Formula, Symmetry, Method, Result, measured
orthorhombic CaAg2GeS4, "I222, #23", r2SCAN, density 4.33 g/cm^3; E_compound − E_competing phases 32 meV/atom; cohesive energy 3.76 eV/atom, -
cubic ZnCuP, "F-43m, #216", r2SCAN, density 5.96 g/cm^3; E_compound − E_competing phases 71 meV/atom; cohesive energy 3.06 eV/atom, -
orthorhombic In2Lu, "Cmmm, #65", r2SCAN, density 9.31 g/cm^3; E_compound − E_competing phases -13 meV/atom; cohesive energy 3.52 eV/atom; DOS at EF 0.40 per eV per atom, -
YZrS2, P63/mmc, r2SCAN, density 5.23 g/cm^3; E_compound − E_competing phases 179 meV/atom; cohesive energy 5.81 eV/atom; DOS at EF 0.63 per eV per atom, -
tetragonal PdHf2H2, "I4/mmm, #139", r2SCAN, density 12.40 g/cm^3; E_compound − E_competing phases 51 meV/atom; cohesive energy 4.85 eV/atom; DOS at EF 0.71 per eV per atom, -
Hg2PO3F, Cm, vdW-DF3-opt2, density 6.60 g/cm^3; E_compound − E_competing phases 60 meV/atom, -
orthorhombic VMgLiO4, "I2_12_12_1, #24", r2SCAN, density 2.91 g/cm^3; E_compound − E_competing phases 50 meV/atom; cohesive energy 5.45 eV/atom, -
trigonal Ge2P2S6, "P3, #143", r2SCAN+D4, density 2.91 g/cm^3, -
AlI3, P21/c, r2SCAN+rVV10, density 4.10 g/cm^3; E_compound − E_competing phases -202 meV/atom; cohesive energy 2.74 eV/atom, "density 3.98 g/cm³ (288 to 298 K), cohesive energy 209 kcal/mol (298 K)"
monoclinic MgI2·2H2O, "C2/m, #12", rev-vdW-DF2, density 3.31 g/cm^3; E_compound − E_competing phases -13 meV/atom, -
monoclinic PbGeCl2F2, "Cm, #8", r2SCAN, density 5.25 g/cm^3; E_compound − E_competing phases 19 meV/atom; cohesive energy 3.63 eV/atom, -
TlSnSeCl, Pmmn, optB86b-vdW, density 6.41 g/cm^3; E_compound − E_competing phases 19 meV/atom, -
rhombohedral BiAc2Po, "R-3m, #166", r2SCAN, density 8.88 g/cm^3; E_compound − E_competing phases -7 meV/atom; cohesive energy 4.28 eV/atom; DOS at EF 0.44 per eV per atom, -
β-cristobalite SiO2, "I-42d, #122", r2SCAN, density 2.22 g/cm^3; E_compound − E_competing phases 5 meV/atom, SiO2 (phase not stated): density 2.65 g/cm³ (crystalline)
Li5Al6H5, I4/mmm, r2SCAN+rVV10, density 1.85 g/cm^3; E_compound − E_competing phases 73 meV/atom; cohesive energy 2.87 eV/atom; DOS at EF 0.16 per eV per atom, -
Li3PdH3, P4/mmm, r2SCAN, density 3.34 g/cm^3; E_compound − E_competing phases 28 meV/atom; cohesive energy 2.70 eV/atom; DOS at EF 0.09 per eV per atom, -
KBa2Ge2Cl, Cmmm, r2SCAN, density 3.96 g/cm^3; E_compound − E_competing phases 43 meV/atom; cohesive energy 3.51 eV/atom; DOS at EF 0.12 per eV per atom, -
cubic Sn3InGe4, "P-43m, #215", r2SCAN, density 5.49 g/cm^3; E_compound − E_competing phases 72 meV/atom; cohesive energy 3.39 eV/atom; DOS at EF 0.30 per eV per atom, -
hexagonal ZrLiGe, "P-62m, #189", r2SCAN, density 5.46 g/cm^3; E_compound − E_competing phases 83 meV/atom; cohesive energy 4.31 eV/atom; DOS at EF 0.19 per eV per atom, -
hexagonal HgCaLi, "P-6m2, #187", r2SCAN, density 5.44 g/cm^3; cohesive energy 1.75 eV/atom; DOS at EF 0.546 per eV per atom, -
trigonal InCdRh3Lu, "P3m1, #156", PBE, density 11.30 g/cm^3; E_compound − E_competing phases -13 meV/atom; cohesive energy 4.63 eV/atom; DOS at EF 0.26 per eV per atom, -
tetragonal Au2BaSe2, "I4_1/amd, #141", r2SCAN, density 7.66 g/cm^3; E_compound − E_competing phases -10 meV/atom; cohesive energy 3.81 eV/atom, -
triclinic ZnP5S3, "P-1, #2", r2SCAN+rVV10, density 2.69 g/cm^3; E_compound − E_competing phases 39 meV/atom; cohesive energy 3.44 eV/atom, -
monoclinic PbO, "P2_1/m, #11", r2SCAN+rVV10, density 9.56 g/cm^3; E_compound − E_competing phases 13 meV/atom; cohesive energy 4.23 eV/atom, "PbO (phase not stated): density 9.6 g/cm³, cohesive energy 661.5 kJ/mol (298 K)"